First-principles data

Task: estimate the r2SCAN result for In-doped Σ13 (431)[-111] symmetric tilt grain boundary in bcc Mo (Mo substitutional site, 1.7 Å off the boundary plane, 1 solute/1.01 nm²) (remark: this method missed its lab check).
Answer: solute segregation energy, referenced to a substitutional site in bulk Mo (negative values favour segregation) -0.14 eV